Calculated properties

Task: estimate the r2SCAN+rVV10 result for Ag₃NpBr₆Cl₂ in C2/m, #12.
Answer: magnitude of the Np spin magnetic moment with spin-orbit coupling 2.80 Bohr magnetons and total spin magnetic moment with spin-orbit coupling 2.62 μB per formula unit

Q: What does r²SCAN give for FeNiPt6 in P4/mmm?
A: The magnitude of the Fe spin magnetic moment with spin-orbit coupling is 3.51 Bohr magnetons, the magnitude of the Ni spin magnetic moment with spin-orbit coupling is 0.87 Bohr magnetons, the magnitude of the Pt spin magnetic moment with spin-orbit coupling is 0.30 Bohr magnetons and the total spin magnetic moment with spin-orbit coupling is 5.94 μB per formula unit.

Task: estimate the r²SCAN result for Ac₂InCrS₆ in P2₁/c, #14.
Answer: magnitude of the Cr spin magnetic moment with spin-orbit coupling 2.76 Bohr magnetons and total spin magnetic moment with spin-orbit coupling 3.00 μB per formula unit

Q: What does r²SCAN give for LiSr3IrO6 in C2/c?
A: The magnitude of the Ir spin magnetic moment with spin-orbit coupling is 0.71 Bohr magnetons.

Task: estimate the r2SCAN+rVV10 result for FrCeSe₂ in R-3m, #166.
Answer: magnitude of the Ce spin magnetic moment with spin-orbit coupling 1.00 Bohr magnetons

Task: estimate the r²SCAN result for Cs₃PuO₄(OH)₂·H₂O in P2₁/c, #14.
Answer: magnitude of the Pu spin magnetic moment with spin-orbit coupling 0.91 Bohr magnetons and total spin magnetic moment with spin-orbit coupling 0.96 μB per formula unit

Q: What does r²SCAN give for Sc₄FeSb in C2/c, #15?
A: The magnitude of the Sc spin magnetic moment with spin-orbit coupling is 0.35 Bohr magnetons, the magnitude of the Fe spin magnetic moment with spin-orbit coupling is 2.00 Bohr magnetons and the total spin magnetic moment with spin-orbit coupling is 0.80 μB per formula unit.

Task: estimate the r²SCAN result for MgPaF₆ in I4/m, #87.
Answer: magnitude of the Pa spin magnetic moment with spin-orbit coupling 0.74 Bohr magnetons and total spin magnetic moment with spin-orbit coupling 0.95 μB per formula unit